First-principles data

According to r²SCAN, an O atom (bonded to 2 In and 1 Ga; 2.97 Å from the defect) at an O vacancy holding two H (charge +2; as one H on metal and a hydroxyl; the missing O was bonded to 2 In and 1 Ga; nearest metals Ga at 1.8 Å, In at 2.1 Å, In at 3.0 Å, Ga at 3.7 Å and Ga at 3.7 Å) in glassy InGaZnO<sub>4</sub> (remark: such values missed their lab check; a learned potential made the glass) has a quadrupole coupling C_Q of ¹⁷O of 5.25 MHz and a field-gradient asymmetry η of 0.41.